formula  symmetry  case  theory  result
Zr2PdAuGa2  P-3m1  (2,2) superlattice  HSE  calculated band gap 0.00 eV
MoCo3Ni4  I4/mmm  -  GGA-PBEsol  net magnetic moment 0.58 μB/atom
MgIr2Sn2  Pmmn  -  GGA-PBEsol  density of states within about 0.4 eV of the Fermi level 0.405 states/eV per atom
Sr2Mg4CuAu  C2/m  (2,2) superlattice  r²SCAN  formation energy -0.30 eV/atom